First-principles data

Within r²SCAN, NaSr₄SnSe₃S [#59] is found to have a heat of formation of -1.93 eV atom⁻¹. KTaW₅S₁₂ [#6] was studied in r²SCAN+rVV10, where its magnetization M equals 0.00 Bohr magnetons per atom. Within r²SCAN, Ti₈W₁₇Al₇ [#225] is found to have a volume per atom of 15.8 A^3/atom. Within HSE06, Si₅O₄Se₆ [#20] is found to have a computed bandgap energy of 3.48 eV.